First-principles data

crystal; symmetry; method; result
tetragonal Al5Mn6Si6; No. 139; r2SCAN+rVV10; formation energy -0.32 eV/atom
MgBeS2; Pna21; DD-r2SCANH; computed band gap 6.03 eV
Cs2PbTe4; Pnma; r2SCAN+rVV10; bulk modulus 17 GPa
trigonal In4S5; No. 164; r2SCAN+rVV10; "density 4.66 g/cm³; cohesive energy 3.53 eV/atom; states at Fermi level 0.158 per eV per atom"